Computed values

Y2BeSi2 [Amm2] by r²SCAN => magnetic moment 0.04 μB per atom
MnPdGa [P6_3/mmc] by r²SCAN => maximum local magnetic moment 4.02 μB, magnetization 1.05 T, magnitude of the spin polarisation P at the Fermi energy 1 %, energy by which FM order is favored over the best competing order 20 meV per magnetic atom
In2SiO3 [Pmma] by r²SCAN => magnetic moment 0.00 μB per atom
CoZn2In [P2_1] by r²SCAN (remark: the magnetic order is undecided) => magnetic moment 0.39 μB per atom
NaBa2Cu2O5 [Immm] by r2SCAN+U => magnetic moment 0.00 μB per atom
Mg2AlCr2F15 [P1] by r2SCAN+U => weight fraction released as F2 in the first step 8.2 %
La5Mn3N8 [P4/mmm] by r²SCAN => shear elastic modulus 72 GPa, tensile modulus 179 GPa
Sr2Fe3O6Te [I-42m] by HSE06 => theoretical direct band gap 2.52 eV, theoretical fundamental gap including spin–orbit effects 2.16 eV
K2Ba3Nb2Re2O13 (010) surface [Cmcm] by r²SCAN => workfunction 0.86 eV
ZrNb3Mn4Si4 [Pm] by r²SCAN (remark: the magnetic order is undecided) => maximum local magnetic moment 2.91 μB, magnetization 0.00 T, magnitude of the spin polarisation P at the Fermi energy 0.00 %, energy by which FM order is favored over the best competing order -2 meV per magnetic atom
BiCuO3 [R3c] by r2SCAN+U => maximum local magnetic moment 0.81 μB, magnetization 0.00 T, energy by which FM order is favored over the best competing order -214 meV per magnetic atom
Co7H [R-3m], (0001) surface by PBEsol => E_surf 1.60 J/m²